Calculated properties

Within r2SCAN meta-GGA, Ca2NiPt4Sn3 [P-4m2] is found to have an absorption cross section per particle volume (C_abs/V) for a small sphere immersed in water, 400 to 700 nm of 25 μm²/μm³ and an absorption cross section per particle volume (C_abs/V) for a small sphere immersed in water, 700 to 1350 nm of 5.8 μm²/μm³.

hexagonal ScRh₆GeP₃ [P6̄] was studied in r2SCAN meta-GGA, where its average partial charge on scandium by Bader partitioning equals 1.71 e, its average partial charge on rhodium by Bader partitioning equals -0.28 e, its average partial charge on germanium by Bader partitioning equals 0.37 e and its average partial charge on phosphorus by Bader partitioning equals -0.14 e.

Within r2SCAN meta-GGA, orthorhombic W₂MoAl [Ama2] (remark: metallic, and in good metals electrons carry most of the heat) is found to have a Wiedemann–Franz electronic thermal conductivity at 300 K of 30 W m⁻¹ K⁻¹, a B/G of 1.76, a P-wave velocity VP of 5.82 km s⁻¹, a transverse wave speed cT of 3.31 km s⁻¹, an average acoustic velocity of 3.68 km s⁻¹, a Debye characteristic temperature of 441 K and a κ_min of 1.1 W m⁻¹ K⁻¹.

Y2S6O21 [P-1] was studied in r2SCAN meta-GGA, where its occupation n_4d per Y atom equals 1.1, its normalized first moment of the occupied Y 4d projected density of states about the VBM equals -4.71 eV, its occupation n_3p per S atom equals 1.3, its normalized first moment of the occupied S 3p projected density of states about the VBM equals -6.41 eV, its occupation n_2p per O atom equals 4.8 and its normalized first moment of the occupied O 2p projected density of states about the VBM equals -2.98 eV.

Within HSE06 hybrid DFT, rhombohedral ordered Fr₂K₀.₅Li₀.₅GaF₆ [R3̄m] is found to have a calculated Eg^dir of 8.18 eV, a calculated fundamental gap including spin–orbit effects of 7.72 eV and a calculated min. direct gap (incl. SOC) of 7.72 eV.

Within r2SCAN meta-GGA, rhombohedral Zn₂GaCr₃Se₈ [R3̄m] is found to have a bulk modulus B of 76 GPa.

Within r2SCAN meta-GGA, Ca3Ag2Ge [P-3m1] is found to have an electric field gradient Vzz at Ge of -0.33 ×10²¹ V/m², a ηQ(Ge) of 0.00, a Ge quadrupolar coupling constant CQ (absolute value) of 1.55 MHz and a Ge NQR frequency ν_NQR (highest line) of 0.259 MHz.

CrO(SeO4) [P-1] was studied in r2SCAN shifted to the HSE06 gap, where its refractive index extrapolated to infinite wavelength equals 3.32, its high-frequency relative permittivity equals 11.0, its birefringence Δn at long wavelengths equals 2.950, its birefringence at 589 nm equals 1.852, its energy at which direct absorption first reaches 1 per micrometre equals 1.08 eV and its calculated energy difference ΔE (absorption onset minus band gap) equals 0.01 eV.

triclinic C₁₄H₁₁ClN₂OS [P1̄] was studied in r2SCAN+rVV10, where its electron effective mass at 18° from the normal to the ab plane equals 2.0 m_e, its electron m* at 24° relative to the a axis equals 11 m_e and its me* at 7° from b equals 36 m_e.

Within r2SCAN+rVV10, monoclinic C₁₆H₁₆S₂ [P2₁/c] is found to have a shortest C–H bond length of 1.08 angstrom, a first-neighbor distance r(C–C) of 1.36 angstrom and a shortest C–S bond length of 1.77 angstrom.

monoclinic PaGeO₄Cl [C2/m] was studied in r2SCAN meta-GGA, where its electron density-of-states effective mass equals 30 m_e, its effective density of states for electrons at T = 300 K equals 4.2e+21 cm⁻³, its energy of the next conduction band above the lowest one equals 0.00 eV, its mh equals 1.9 m_e, its hole DOS effective mass equals 9.4 m_e and its VB effective density of states at 300 K equals 7.2e+20 cm⁻³.

Within r2SCAN meta-GGA, 4H-silicon carbide is found to have an electron density-of-states effective mass of 0.77 m_e, an effective density of states for electrons at T = 300 K of 1.7e+19 cm⁻³, an energy of the next conduction band above the lowest one of 0.12 eV, a mh of 1.3 m_e, a hole DOS effective mass of 2.3 m_e and a VB effective density of states at 300 K of 8.7e+19 cm⁻³. Experimentally, SiC (P63mc) has a hole mass of 1 m_e (4H, density-of-states).

Ti2Fe3Ir [P63/mmc] was studied in r2SCAN meta-GGA, where its absorption cross section per particle volume (C_abs/V) for a small sphere immersed in water, 400 to 700 nm equals 12 μm²/μm³ and its absorption cross section per particle volume (C_abs/V) for a small sphere immersed in water, 700 to 1350 nm equals 3.7 μm²/μm³.

monoclinic C₅H₇Br₃N₂ [P2₁/c] was studied in r2SCAN+rVV10, where its average partial charge on carbon by Bader partitioning equals 0.44 e, its average partial charge on hydrogen by Bader partitioning equals 0.14 e, its average partial charge on nitrogen by Bader partitioning equals -1.32 e and its average partial charge on bromine by Bader partitioning equals -0.19 e.

Within r2SCAN+rVV10 shifted to the HSE06 gap, Ba6N3H2I [P-3m1] is found to have a calculated energy difference ΔE (absorption onset minus band gap) of 0.29 eV, an energy at which direct absorption first reaches 10 per micrometre of 2.86 eV, a direct absorption coefficient at 589 nm of 0.15 per μm and a limiting efficiency of a 0.5-micrometre-thick solar cell based on the direct absorption spectrum of 15.4 %.

orthorhombic TiCrCo [Imma] was studied in r2SCAN meta-GGA, where its mean Bader basin volume V_Bader of Ti equals 10.5 Å³, its mean Bader basin volume V_Bader of Cr equals 13.2 Å³ and its mean Bader basin volume V_Bader of Co equals 15.2 Å³.